First-principles data

gaseous MgCp(vinyl)⁺, doublet, cation of: (cyclopentadienyl)(vinyl)magnesium; ωB97X-D3(BJ); Hirshfeld charge of the magnesium atom: 0.65 e; Hirshfeld charge on the Cp ligand: -0.03 e; Hirshfeld charge of the vinyl ligand: 0.39 e; net Hirshfeld spin population at the Mg site: 0.07; Hirshfeld ρ_spin(Cp): 0.01; Hirshfeld spin population on the ethenyl ligand: 0.92